Calculated properties

gaseous AlMe2(NHMe), name: dimethyl(methylamido)aluminium by G0W0@ωB97X-D3(BJ)//ωB97X-D3(BJ) → binding energy of occupied level 1, counted from the highest, with levels of like energy grouped 9.0 eV
atomic H adsorbed on Si-terminated tetragonal WSi2(112) precovered with 9.6 Si per nm², 1.24 nm² cell by r2SCAN+rVV10//rev-vdW-DF2 (remark: the same calculation in rev-vdW-DF2 missed its lab check on clean surfaces; the surface itself rearranges) → formation energy E_f with respect to gaseous H2 -0.64 eV, change in adsorbate binding energy from the clean surface (positive = weakened, negative = strengthened) 0.05 eV
Ti2N (space group P42/mnm), V_N–B complex, B next to 6 Ti, including the vacancy's formation, B taken from α-rhombohedral B, removed N referred to the pure element by r2SCAN meta-GGA (remark: not checked against measurements) → E_sol (no ZPE) 3.13 eV
HfF4(100) with one added HfF4 unit, reaction HfH4* → HfH4(g) at the added Hf atom (originally bonded to 6 F), 1.52 nm² cell by r2SCAN+rVV10 (remark: not checked against measurements) → energy required for desorption of the etch product 3.96 eV
amorphous Hf2Si2O5N2 network, reaction Si-N + HCl → Si-Cl + H-N of one molecule with one Si-N bond, lowest found in a search over such bonds by rev-vdW-DF2 on r2SCAN+rVV10 geometries (remark: the same calculation in r2SCAN+rVV10 missed its lab check on reaction energies; a learned potential made the glass; the search is unsure in glasses with a metal) → Δ_rE relative to the infinitely separated molecule and glass, negative if exoergic -0.91 eV
beta-Ga2O3, lithium on the gallium site next to zirconium on the gallium site, charge -1, on the Ga site with 6 O at 1.94 to 2.07 Å by r2SCAN meta-GGA (remark: such values missed their lab check, which had only other elements) → initial-state Ga 2p core-level binding energy shift relative to the pristine crystal for an atom 2.8 Å from the defect center -0.44 eV, initial-state Ga 2p core-level binding energy shift relative to the pristine crystal for an atom 4.0 Å from the defect center -0.59 eV, initial-state Ga 2p core-level binding energy shift relative to the pristine crystal for an atom 4.1 Å from the defect center -0.58 eV, initial-state Ga 2p core-level binding energy shift relative to the pristine crystal for an atom 4.4 Å from the defect center -0.71 eV
amorphous mixed oxide of indium, gallium and zinc in the atomic proportions 1:4:1, Ga atom (neighbours O at 1.88, 1.90, 1.94 and 2.34 Å; nearest metal Zn at 2.84 Å; 1.65 Å from the defect) with the most spin in its sphere at an O vacancy (charge +1; the missing O was bonded to 2 Ga and 1 Zn; nearest metals Ga at 1.7 Å, Zn at 1.7 Å, Ga at 2.9 Å, Ga at 3.1 Å and Ga at 3.3 Å) by HSE06 on r2SCAN geometries (remark: a learned potential made the glass; this form is never the stable one in HSE06) → site-projected s spin magnetisation (PAW sphere) 0.129 electrons, p component of the local spin magnetization in the PAW sphere 0.094 electrons, d contribution to the atomic spin moment inside the PAW sphere 0.006 electrons
gaseous Me2NNH2, name: 1,1-dimethylhydrazine by binary-encounter-Bethe (BEB) theory on G0W0 levels//ωB97X-D3(BJ) (remark: not checked against measurements) → k_ion (Maxwellian electrons, k_BT = 2 eV) 3e-16 m³/s, k_ion (Maxwellian electrons, k_BT = 3 eV) 2.2e-15 m³/s, k_ion (Maxwellian electrons, k_BT = 5 eV) 1.4e-14 m³/s, k_ion (Maxwellian electrons, k_BT = 10 eV) 7.5e-14 m³/s
layered hexagonal phase of ZnO with a manganese cation fraction of 25%, constrained to stay flat, stress-free, one quasi-random Zn36Mn12O48 cell by HSE06 on r2SCAN+rVV10 geometries (remark: this method missed its lab check; a structure has almost no gap, so the k-mesh may be too coarse) → calculated band-gap energy (counting any defect levels) 0.9 eV
α-quartz SiO2(10-10) with 7.6 vicinal silanols per nm², ordered monolayer of the silanetriol C6H8O3Si (O-H* + R-Si(OH)3 → O-Si(OH)2R* + H2O, R = phenyl), 3.82 molecules per nm², 2 per cell by optB88-vdW on rev-vdW-DF2 geometries (remark: this kind of calculation missed its lab check; such changes were mostly too negative; the silanes aren't cross-linked) → WF shift vs. uncoated substrate (flat-band vacuum-level step) -0.70 eV
theta-Al2O3 (space group C2/m), vacancy of O next to a vacancy of O, charge +1, spin 1/2, on the O site with 3 Al at a mean 1.83 Å and the O site with 3 Al at a mean 1.79 Å, about C1 symmetry, nucleus: Al with 2 O at 1.78 to 1.81 Å, with the most spin by PBEsol on HSE06 geometries (remark: this charge is never the stable one; the sign means little, as η is near 1) → e²qQ/h of ²⁷Al 16.0 MHz
MoN (space group Pnma), interstitial oxygen (O(i)) diffusion, at rest O takes a site of N and pushes that atom out, at the highest saddle for diffusion along [010], O next to 2 Mo and 2 N by r2SCAN meta-GGA → shortest oxygen-molybdenum distance 1.80 angstrom, shortest oxygen-nitrogen distance 2.25 angstrom, shortest distance from O to any Mo site of the undistorted host lattice 1.32 angstrom, jump length λ of the oxygen atom 1.74 angstrom
4H-SiC, sodium on the carbon site, 4H polytype, hexagonal (h) C site, charge +2, 1 unpaired electron, Na relaxed off the site, like an interstitial beside a vacancy, no free-carrier scattering, 1e20 defects/cm³, 300 K, relaxation-time approximation by PBEsol (partly with r2SCAN force constants) + T-matrix and Boltzmann transport (remark: the same calculation in r2SCAN missed its lab check on dopants that give free carriers; the defect's scattering is probably a little low; leaves out scattering by the defect's spin or reorientation; may not be converged in the phonon mesh; from a small supercell, whose images affect the defect strongly; rough, as a distortion around the defect is nearly unstable; sensitive to a small gap between the defect's levels) → frequency up to which the spectral thermal conductivity integrates to 50% of κ_lat 2.6 THz, phonon mean free path (MFP) at which cumulative κ reaches 50% of the total 760 nm
TiN(001)/amorphous Ta2O5/TiN(001), N atom (bonded to 5 Ti at 2.07 to 2.14 Å; in the electrode's outer plane) in a stack by LAK ΔSCF on r2SCAN geometries (remark: atoms' shifts narrowly missed their lab check; one small model of the interface) → N 1s XPS peak position in binding energy (E_F = 0, calibrated to one measured peak) 396.53 eV, N 1s chemical shift from the mean binding energy in the electrode interior -0.57 eV
wurtzite ZnO (space group P63mc), copper on the zinc site next to an oxygen monovacancy, net spin 0 μB at charge +1 and 1 μB at charge 0 by r2SCAN meta-GGA (remark: one charge is never the lowest (negative U); one vibration describes it poorly; such values missed their lab check) → Huang–Rhys factor in charge state +1, starting from the geometry of charge state 0 98, effective phonon energy at charge +1, +1/0 configuration coordinate 11 meV, effective phonon energy at charge 0, +1/0 configuration coordinate 16 meV
Ga-Zn-O in the amorphous phase (Ga:Zn at. ratio 1:5), O atom (neighbours Zn at 1.90 Å (which has 4 O), Zn at 1.92 Å (5 O), Zn at 1.96 Å (4 O); 2.74 Å from the defect) at an O vacancy holding two H (charge 0; as two H on metals; the missing O was bonded to 1 Ga and 3 Zn; nearest metals Ga at 1.6 Å, Zn at 2.1 Å, Zn at 2.2 Å, Zn at 3.0 Å and Zn at 3.5 Å) by HSE06 ΔSCF on r2SCAN geometries (remark: not checked against measurements; a learned potential made the glass; includes a lasting rearrangement of the glass) → ΔE_B(O 1s) with respect to the pristine-film O average -0.99 eV
amorphous HfAl2O5 network, reaction Al-O + H2 → Al-H + H-O of one molecule with one Al-O bond, mean over 3 typical bonds by r2SCAN on r2SCAN+rVV10 geometries (remark: the same calculation in r2SCAN+rVV10 missed its lab check on reaction energies; a learned potential made the glass; the search is unsure in glasses with a metal; many such bonds gave no path; at some sites the attacked bond doesn't fully break) → Δ_rE relative to the infinitely separated molecule and glass, negative if exoergic 1.95 eV
Mo at the Σ3 (112)[1-10] symmetric tilt grain boundary in fcc Cu, substituting for Cu, 3.19 solute atoms per nm² by LDA + Landauer transport (remark: the same calculation in r2SCAN missed its lab check on pure metals' clean boundaries; what a magnetic solute adds depends strongly on the functional; the functionals differ on the solute's moment; may not be converged; its magnetic state is unsure) → spin-resolved specific resistance (spin up) 2.20 fΩ m², AR_↓ 2.20 fΩ m²
zinc-blende InP (space group F-43m), vacancy of P next to interstitial H, charge +1, spin 1/2, about Cs symmetry, nucleus: In with 4 P at 2.56 to 2.57 Å, 4.26 Å from the atom with the most spin by r2SCAN on HSE06 geometries (remark: this charge is never the stable one) → Voronoi spin population of the atom 0.014 electrons
HfB2 (space group P6/mmm), platinum diffusing by the vacancy mechanism, on Hf's site, paired with a vacancy of Hf by PBEsol on r2SCAN geometries (remark: the same calculation in r2SCAN missed its lab check; may not be converged with the cell's size; an upper bound) → activation energy of diffusion at a fixed vacancy concentration 4.54 eV
zinc-blende AlAs (space group F-43m), O on As's site next to interstitial H, charge +2, Cs symmetry, local vibrational mode: the highest of 7, mainly a stretch of O-H by r2SCAN meta-GGA → change in harmonic wavenumber upon deuteration at the defect's H site -951.4 cm-1, ν(H)/ν(D) (harmonic, H → D at the defect) 1.374, Δω_harm (¹⁶O → ¹⁸O at the defect O) -11.2 cm-1
amorphous mixed oxide of indium, gallium and zinc in the atomic proportions 1:1:4, O atom (bonded to 2 In and 2 Zn; 1.67 Å from the defect) at interstitial H (charge +1; as a hydroxyl; nearest metals Zn at 2.4 Å, Zn at 2.4 Å, Zn at 2.4 Å, Zn at 2.6 Å and In at 2.7 Å) by r2SCAN meta-GGA (remark: such values missed their lab check; a learned potential made the glass; includes a lasting rearrangement of the glass) → ¹⁷O quadrupolar coupling constant C_Q -1.79 MHz, quadrupolar asymmetry parameter η_Q 0.23
(2×1)-reconstructed Si(100) surface with each dimer atom capped by one H, Cl atom (in Cl4HMo; bonded to Mo; 5.1 Å above the adsorbate-free surface's top heavy atom) of reacted MoOCl4 (split into Cl4Mo (on H) and O (on Si)), coverage 0.85 per nm² by r2SCAN on r2SCAN+rVV10 geometries (remark: other products may be lower; less sure, as electrons probably drifted into a level that the hole pulls down) → Bader atomic charge q(Cl) in the core-hole final state, hole charge counted 0.10 e, ΔN_Bader of the adsorbate (core-hole state minus ground state, overestimates charge transfer) 0.22
zinc-blende GaP (space group F-43m), oxygen on the phosphorus site next to tellurium on the phosphorus site, charge +1, spin 1/2, about C1 symmetry by PBEsol on HSE06 geometries (remark: this charge is never the stable one) → total net spin on gallium atoms 0.57 electrons, total net spin on oxygen atoms 0.10 electrons, total net spin on phosphorus atoms 0.32 electrons, total net spin on tellurium atoms 0.01 electrons
layered hexagonal (held flat) AlN with Mg on 25% of the cation sites and Hf on 25% of the cation sites, with the dopants confined to every second basal plane, stress-free, Al24Mg12Hf12N48 cell by r2SCAN+rVV10 → mean Bader charge on Mg atoms 1.71 e, mean Bader charge on Al atoms 2.49 e, mean Bader charge on Hf atoms 2.37 e, mean Bader charge on N atoms -2.26 e
aqueous cleavage of the Si-Ge bond of Si(OH)-Ge at a corner of a ten-atom cage cut from silicon and capped with H, as on a (111) face, with Si elsewhere (a cluster model of SiGe) by HF2⁻, 3 further explicit waters, etchant at 1 mol/L, associative path by LC-ωPBE-D3(BJ)/SMD//B3LYP-D4 (remark: this method missed its lab check; rough, as its top isn't a saddle; ωB97M-V's barriers for Ge and SiGe are far above those from measured etch rates) → largest free energy barrier at 25 °C measured from the reactants or any preceding minimum 85.5 kJ mol⁻¹, log10(k_Eyring/s⁻¹) per bond at 25 °C with 1 mol/L etchant -2.2
Sn(NH2)3Cl···NH3 precursor complex on the gas-phase protolysis pathway to Sn(NH2)4 + HCl, singlet by ωB97X-D3(BJ) → length of the Sn–Cl bond that is cleaved in the reaction 2.37 angstrom, MBO of the Sn–Cl bond that breaks in the reaction 0.86, length of the H–N bond that is cleaved in the reaction 1.01 angstrom, MBO of the H–N bond that breaks in the reaction 0.98, d(Sn–N) for the bond formed by the reaction 2.49 angstrom, MBO(Sn–N) for the bond formed during the reaction 0.29
ordered Hf0.5Zr0.5O2 (space group Pc), aluminum on the hafnium site next to titanium on the hafnium site, polar orthorhombic phase, Hf and Zr in alternate (001) planes, charge 0, spin 1/2, about C1 symmetry, nucleus: Ti with 7 O at 1.84 to 2.71 Å, part of the defect, 2.71 Å from the atom with the most spin by r2SCAN on HSE06 geometries (remark: a lower, rearranged state exists) → Voronoi spin population of the atom -0.005 electrons
a Si vacancy near the interface of SiO2 on 4H-SiC(11-20), 3.8 Å into the 4H-SiC from interface 1, at a site bonded to 4 C by HSE06 hybrid DFT (remark: one site in one model; this method missed its lab check) → ε(-1/-2) − E_VBM, 4H-SiC 2.41 eV, -1/-2 defect level measured down from the conduction-band bottom of 4H-SiC 0.73 eV, trap energy E_T − E_V for the -1/-2 transition, with respect to the a-SiO2 valence band 4.80 eV, energy from the -1/-2 transition level up to the amorphous SiO2 CBM 2.67 eV, ε(-2/-3) − E_VBM, 4H-SiC 2.88 eV, -2/-3 defect level measured down from the conduction-band bottom of 4H-SiC 0.25 eV
gaseous SiFI2, name: fluorodiiodosilyl radical by binary-encounter-Bethe (BEB) theory on G0W0 levels//ωB97X-D3(BJ) (remark: not checked against measurements) → E(σ_max) for electron-impact ionization 59 eV
amorphous In-Ga oxide (In:Ga = 2:1), In atom (bonded to 7 O; to 6 O without the defect; 3.64 Å from the defect) at interstitial H (charge -1; as a hydroxyl; nearest metals In at 2.5 Å, In at 2.7 Å, In at 2.7 Å, In at 2.7 Å and In at 2.8 Å) by r2SCAN meta-GGA (remark: not checked against measurements; a learned potential made the glass; metals trap two of the electrons, and in HSE06 such forms are almost never as stable as charge +1; includes a lasting rearrangement of the glass; without the cell's charged background, about 0.2 eV higher per unit of positive charge; with the core hole its sign may differ) → initial-state In 1s core-level binding energy shift relative to the In average in the defect-free film 0.18 eV, In 1s binding energy shift in the initial-state approximation, relative to the same atom without the defect 0.22 eV
rutile SnO2 (space group P42/mnm), zinc on the tin site next to an oxygen monovacancy, charge +1, spin 1/2, about Cs symmetry, nucleus: Sn with 6 O at 2.04 to 2.08 Å, 4.77 Å from the atom with the most spin, mean of 2 alike by DD-PBE0 on HSE06 geometries (remark: the isotropic part lacks core polarization) → a_iso(¹¹⁹Sn) 12.8 MHz, axial component b of the tin-119 hyperfine tensor (A∥ = A_iso + 2b) -1.19 MHz